Computed values

1. monoclinic HfO2(-111) hydroxylated to 2.3 bridged and 2.3 terminal OH groups/nm², C atom (bonded to H and 2 C; one of 5 alike) of intact adsorbed aniline, coverage = 0.76/nm2: r²SCAN ΔSCF on r²SCAN+rVV10 geometries (remark: not checked against measurements) core-level C 1s binding-energy shift relative to C bonded to H and 2 C in gaseous aniline, a mean over 5 such atoms -0.05 eV, initial-state part of the C 1s shift (relative to C bonded to H and 2 C in gaseous aniline, a mean over 5 such atoms) 0.99 eV, final-state (screening) part of the C 1s shift (relative to C bonded to H and 2 C in gaseous aniline, a mean over 5 such atoms) -1.04 eV
2. dried a-SiO2 with strained, exposed Si atoms and 1.4 free OH groups per nm², C atom (bonded to 2 H and 2 C) of intact adsorbed (3-aminopropyl)triethoxysilane, coverage = 0.69/nm2: PBEsol ΔSCF on r²SCAN+rVV10 geometries (remark: not checked against measurements; one small patch, and a learned potential made the glass; the surface is metastable, as it has a lower form) core-level C 1s binding-energy shift (relative to C bonded to 2 H and 2 C in gaseous APTES) 0.76 eV